Computed values

initial complex of ZrH2Cl2 with BH3 on the gas-phase ligand-exchange pathway to ZrH3Cl + BH2Cl, singlet by ωB97X-D3(BJ) => H-B Mayer bond order (additional bond between the two reactants) 0.69, total Hirshfeld charge on the first reactant's atoms 0.13 e
the reactant complex of the gas-phase ligand exchange HfH3(CH3O) + BH3 → HfH4 + BH2OCH3, singlet by ωB97X-D3(BJ) => H-B Mayer bond order (additional bond between the two reactants) 0.70, total Hirshfeld charge on the first reactant's atoms 0.17 e
initial complex of WH3Br2 with BH3 on the gas-phase ligand-exchange pathway to WH4Br + BH2Br, doublet by ωB97X-D3(BJ) => H-B Mayer bond order (additional bond between the two reactants) 0.57, total Hirshfeld charge on the first reactant's atoms 0.07 e, net spin population on the first reactant's atoms 0.99